Simulation summary

formula, space group, theory, result
cubic CrRu, "Pm-3m, #221", DFT-r2SCAN, "mass density 9.481 g cm⁻³; average nearest-neighbor distance ⟨d_NN⟩ 2.592 angstrom; a 2.993 angstrom; ⟨d_NN⟩ (Cr site, 8-fold coordination) 2.592 angstrom"
CaAgZnSi2, C2, DFT-r2SCAN, mass density 4.859 g cm⁻³; average nearest-neighbor distance ⟨d_NN⟩ 2.577 angstrom; a 5.940 angstrom; lattice parameter b 17.77 angstrom; c 6.014 angstrom; conventional unit cell angle β 119.5 degrees